First-principles data

Compound  System  Method  Remark  Br–H bond length [Å]  Adsorbate–surface Br–Ru bond length [Å]  Vertical position with respect to the top non-H surface atom prior to adsorption [Å]
bare Ru(0001)  Br atom (bonded to H, and to Ru of the surface) of intact adsorbed HBr, coverage 0.99 per nm²  r2SCAN+rVV10  at best metastable, as a reacted form is lower  1.44  2.63  2.7